Computed values

WC predicts that Tl3NbSe4 (space group I-43m) (in the Tl3VSe4 lattice) has an electron effective mass of 1.42 m0.